Calculated properties

| compound | space group | theory | relative energy vs. the R3m polymorph [meV/atom] |
|---|---|---|---|
| SiC | P63/mmc | PET-OMat-S (machine-learned potential) | 787.8 |